Calculated properties

Co_4 on NH-terminated TiN(111), NH filling every site of the next N layer, lowest form found, unreacted with the surface
functional: r²SCAN+rVV10
remark: this method missed its lab check; an idealized termination; the reference is hcp Co, though this method puts fcc lower
energy per atom relative to the bulk metal: 1.67 eV

Co 4-mer on Si(111) with a complete CH₃ termination of one CH₃ on every top Si atom, lowest form found, unreacted with the surface
functional: rev-vdW-DF2
remark: the same calculation in r2SCAN+rVV10 missed its lab check; may include a change of the surface itself; an atom lies within the surface; rests on an intact structure that is metastable against reacting with the surface; the flat form isn't level
energy per atom relative to the bulk metal: 1.62 eV
binding energy per atom against free atoms (positive if bound): 3.55 eV
energy to split into adsorbed clusters of 2 and 2 atoms: -1.16 eV

Cu_2 cluster on α-cristobalite SiO₂(101) (2.4 OSiMe3/nm², 2.4 OH/nm²), lowest form found, unreacted with the surface
functional: r²SCAN+rVV10
remark: this method missed its lab check; may include a change of the surface itself; an atom lies within the surface
energy per atom relative to the bulk metal: 2.15 eV
binding energy per atom against free atoms (positive if bound): 1.98 eV

a 2-atom Ta cluster on a free monolayer of MoS2, with one top S in 16 missing, lowest form found, unreacted with the surface
functional: rev-vdW-DF2
remark: the same calculation in r2SCAN+rVV10 missed its lab check; rests on an intact structure that is metastable against reacting with the surface; the program warned about an electronic state; the flat form isn't level
energy per atom relative to the bulk metal: 2.47 eV
binding energy per atom against free atoms (positive if bound): 5.79 eV